1. substitutional nitrogen impurity (N_O) in amorphous In-Ga-Zn-O of composition In:Ga:Zn = 1:1:2: hybrid DFT (HSE06) (remark: a learned potential made the glass; not checked against measurements, and a related check on crystals missed) intersite standard deviation of the energy change on filling the oxygen vacancy (per ½N2 consumed, vacant site charge 0, filled site charge -1, εF at the CBM) 0.51 eV, intersite standard deviation of the energy change on filling the oxygen vacancy (per ½N2 consumed, vacant site charge +2, filled site charge -1, εF at the CBM) 0.58 eV
2. gaseous Si(GeH3)Cl3, name: trichloro(germyl)silane: ωB97X-D3(BJ) r(Si-Ge) 2.350 angstrom, central atom–ligand distance d(Si–Cl) 2.038 angstrom, chlorine–silicon–chlorine angle 108 °, Cl–Si–Ge angle 111 °
3. amorphous InGaZnO4 quenched at 270 K/ps, In atom (bonded to 5 O at 2.06 to 2.22 Å), defect-free, melt-quenched sample 2: HSE06 on r²SCAN geometries (remark: such values missed their lab check, which had only other elements; a learned potential made the glass) C_Q (e²qQ/h) of ¹¹⁵In 269 MHz
4. AlH2F(ads) on Ru(0001): r²SCAN+rVV10//rev-vdW-DF2 (remark: the same calculation in rev-vdW-DF2 missed its lab check) adsorption energy (negative values indicate binding) -4.02 eV, formation energy E_f with respect to solid aluminum and gaseous HF and H2 -4.35 eV